DFT results

Formula	Symmetry	Case	Functional	Remark	Result	measured
Pb2SSe	R-3m	(11-20) surface, 8.5 Å film	rev-vdW-DF2	doubtful: it includes the strain energy of another functional's geometry	surface energy 0.47 J/m²	-
C40 tantalum disilicide(0001) surface	P6422	thickness t = 11.0 Å	r²SCAN	doubtful: it includes the strain energy of another functional's geometry	surface energy 2.51 J/m²	-
rhombohedral RbCsH2(11-20) surface	R-3m	thickness t = 6.6 Å	WC	-	ionization potential 2.93 eV	-
trigonal Li3Cl2Br	P3m1	tellurium substituting for bromine (site 2 of 2), substitution level 1/8	PET-OMat-S+D3(BJ) (machine-learned potential)	-	substitution energy 3.55 eV	-
β-cristobalite SiO2	I-42d	(110) surface, 7.1 Å film	r²SCAN	-	electron affinity 4.04 eV	SiO2 (amorphous): electron affinity 0.9 eV (298 K)
Hf2ZrSe4Te2	C2/m	sheet, 1 layer	PBE+D3(BJ)	-	mean distance to the nearest neighbour 2.713 Å; height between the outermost atoms 3.645 Å; lattice constant a 3.792 Å; lattice constant b 19.76 Å	-
hexagonal sodium arsenide (Na3As)	P63/mmc	neutral sodium on the arsenic site, 24 atoms/cell	GGA-PBE	doubtful	net spin moment of the cell 0.190 μB; largest spin moment on one atom 0.004 μB	-
Ga2AlAsSb2	Imm2	(100) surface, 4.3 Å film	PBEsol+D3(BJ)	-	electron affinity 4.11 eV	-